Computed values

compound; symmetry; functional; result
Ba2EuNbO6; Fm-3m; r2SCAN; "nearest neighbours (Nb–O) 1.99 Å; nearest neighbours (Eu–O) 2.28 Å; nearest neighbours (Ba–O) 3.02 Å"
Ba3Zn3Ge2 (barium zinc germanide); Cmcm, orthorhombic; r2SCAN; "nearest neighbours (Zn–Ge) 2.55 Å; nearest neighbours (Ba–Zn) 3.34 Å; nearest neighbours (Ba–Ge) 3.41 Å"
CuInHfTe2S; Cmcm, orthorhombic; r2SCAN; "nearest neighbours (Cu–S) 2.32 Å; nearest neighbours (Cu–Te) 2.59 Å; nearest neighbours (Hf–S) 2.64 Å; nearest neighbours (In–S) 3.19 Å"
C14H14F2N2NiO10S2; P-1, triclinic; r2SCAN+rVV10; "nearest neighbours (O–S) 1.45 Å; nearest neighbours (Ni–O) 2.04 Å"
NiAsF; P2/m; r2SCAN; "nearest neighbours (Ni–F) 2.01 Å; nearest neighbours (As–As) 2.41 Å"
Al10Si2O19; Pm, monoclinic; r2SCAN; "nearest neighbours (Si–O) 1.59 Å; nearest neighbours (Al–O) 1.71 Å"
Ra3GaN3 (radium gallium nitride); P63/m, hexagonal; r2SCAN+rVV10; "nearest neighbours (Ga–N) 1.90 Å; nearest neighbours (Ra–N) 2.76 Å"
Cu3PO4; I-42m, tetragonal; r2SCAN; "nearest neighbours (P–O) 1.55 Å; nearest neighbours (Cu–O) 2.10 Å"